Crystal & Symmetry & System & Functional & Result \\
\hline
RuAsTe & P21/c & +1.8% shear strain between [100] and [010] & r2SCAN & lowest optical phonon at the zone centre (negative if imaginary) 100.8 cm⁻¹ \\
MoVP & P-62m & - & PBEsol & lowest optical phonon at the zone centre (negative if imaginary) -129.3 cm⁻¹ \\
Ga$_3$AlBSb$_5$ & Imm2, orthorhombic & - & PBEsol & lowest optical phonon at the zone centre (negative if imaginary) 42.95 cm⁻¹; mean lattice thermal conductivity at 300 K 15.37 W/(m K); mean lattice thermal conductivity at 300 K with a single isotope of each element 15.74 W/(m K) \\
LiRbK2OI2 & I4mm & - & PBEsol & lowest optical phonon at the zone centre (negative if imaginary) -35.21 cm⁻¹; mean electronic relative permittivity 3.048; long-wavelength refractive index (mean over directions) 1.746 \\
Cd5Hg3S8 & P3m1 & -2% biaxial strain in the (0001) plane & Stillinger-Weber (force field) & lowest optical phonon at the zone centre (negative if imaginary) 26.63 cm⁻¹ \\
α-KrF$_2$ & I4/mmm, tetragonal & pressurized to 4 GPa & r2SCAN+D3(BJ) & lowest optical phonon at the zone centre (negative if imaginary) 191.3 cm⁻¹ \\
Ba$_2$Sn$_3$O$_8$ & C2/m, monoclinic & - & rigid-ion Morse (force field) & lowest optical phonon at the zone centre (negative if imaginary) 81.81 cm⁻¹ \\
GeSb$_2$S$_4$ & R$\bar{3}$m, rhombohedral & -3% equibiaxial strain in (0001) & rVV10 & lowest optical phonon at the zone centre (negative if imaginary) 40.11 cm⁻¹ \\
In$_5$AlP$_4$As$_2$ & P3m1, trigonal & - & HSE06 & lowest optical phonon at the zone centre (negative if imaginary) 33.99 cm⁻¹ \\
LiZnSH & R$\bar{3}$m, rhombohedral & - & r2SCAN & lowest optical phonon at the zone centre (negative if imaginary) 59.92 cm⁻¹; mean electronic relative permittivity 4.563; long-wavelength refractive index (mean over directions) 2.136; birefringence (extraordinary less ordinary index) -0.135 \\
AuSn$_2$ & R$\bar{3}$m, rhombohedral & under +0.75% shear between [11$\bar{2}$0] and [0001] & SOGGA & lowest optical phonon at the zone centre (negative if imaginary) 102.8 cm⁻¹ \\
TaAu & P4/nmm, tetragonal & - & MACE-MPA-0 (machine-learned potential) & lowest optical phonon at the zone centre (negative if imaginary) 30.07 cm⁻¹ \\
LaCuZnGa$_2$ & I$\bar{4}$m2, tetragonal & - & HSE06 & lowest optical phonon at the zone centre (negative if imaginary) 61.87 cm⁻¹ \\
ordered LaAl$_{0.5}$Ga$_{0.5}$ & Amm2, orthorhombic & with the lattice vectors of La$_2$AlSi & PBEsol & lowest optical phonon at the zone centre (negative if imaginary) 73.16 cm⁻¹ \\
Ga3AlSb4 & Amm2 & +1.2% uniaxial strain along [001] & LDA & lowest optical phonon at the zone centre (negative if imaginary) 40.54 cm⁻¹ \\
PbZrP2O8 & P-3m1 & on the lattice of BaZrP2O8 & PBEsol & lowest optical phonon at the zone centre (negative if imaginary) -82.96 cm⁻¹ \\
Ca$_2$MgPd$_2$ & Immm, orthorhombic & - & HSE06 & lowest optical phonon at the zone centre (negative if imaginary) 91.50 cm⁻¹ \\
Zn$_3$Te$_2$Cl$_2$ & I2$_1$3, cubic & - & r2SCAN & lowest optical phonon at the zone centre (negative if imaginary) 16.03 cm⁻¹; mean electronic relative permittivity 5.534; long-wavelength refractive index (mean over directions) 2.353; birefringence (extraordinary less ordinary index) 0.000 \\
Co$_4$P$_4$SeS$_3$ & R3, rhombohedral & +2.4% equibiaxial strain in (10$\bar{1}$0) & PBEsol & lowest optical phonon at the zone centre (negative if imaginary) 174.8 cm⁻¹ \\
ordered Zn$_{0.25}$Hg$_{0.75}$Te & Amm2, orthorhombic & - & PET-OMat-S (machine-learned potential) & lowest optical phonon at the zone centre (negative if imaginary) 19.40 cm⁻¹ \\
Sb$_3$GaN$_4$ & P3m1, trigonal & - & N12 & lowest optical phonon at the zone centre (negative if imaginary) 49.39 cm⁻¹ \\
Al$_3$Ni$_2$ & Immm, orthorhombic & -1% equibiaxial strain in (100) & PBEsol & lowest optical phonon at the zone centre (negative if imaginary) 95.88 cm⁻¹ \\
Sr$_4$ZnIn & P4/mmm, tetragonal & +2.4% [001] uniaxial strain & HSE06 & lowest optical phonon at the zone centre (negative if imaginary) 32.21 cm⁻¹ \\
CaSnC$_4$N$_4$S$_4$ & C2, monoclinic & - & PBEsol & lowest optical phonon at the zone centre (negative if imaginary) 47.70 cm⁻¹; mean electronic relative permittivity 5.381; long-wavelength refractive index (mean over directions) 2.320 \\